First-principles data

Within r2SCAN+rVV10, Y5AsSe4 (space group Immm) (remark: 98% if the elements aren't told apart) is found to have a dominant facet family's share of the equilibrium crystal shape (ECS) area of 66 %.
Within r2SCAN+rVV10, La4PbSe3 (space group I4/mmm, No. 139) (remark: 96% if the elements aren't told apart) is found to have a dominant facet family's share of the equilibrium crystal shape (ECS) area of 65 %.
Ge6Hf5Sc5 (space group Amm2, No. 38) was studied in r2SCAN+rVV10 (remark: 41% if the elements aren't told apart), where its dominant facet family's share of the equilibrium crystal shape (ECS) area equals 29 %.
Within r2SCAN+rVV10, Sn3Te (space group P4/mmm, No. 123) (remark: 59% if the elements aren't told apart) is found to have a dominant facet family's share of the equilibrium crystal shape (ECS) area of 41 %.
Within r²SCAN, Ir3Ni7 (space group C2/m, No. 12) (remark: 79% if the elements aren't told apart) is found to have a dominant facet family's share of the equilibrium crystal shape (ECS) area of 40 %.
FeGeMn4 (space group C2/m, No. 12) was studied in r²SCAN (remark: 45% if the elements aren't told apart), where its dominant facet family's share of the equilibrium crystal shape (ECS) area equals 24 %.
Within r2SCAN+rVV10, HfMgSc2 (space group Pmm2, No. 25) (remark: 50% if the elements aren't told apart) is found to have a dominant facet family's share of the equilibrium crystal shape (ECS) area of 37.1 %.
Within r²SCAN, Hf4NbScSi4 (space group Pm, No. 6) (remark: 49% if the elements aren't told apart) is found to have a dominant facet family's share of the equilibrium crystal shape (ECS) area of 15.8 %.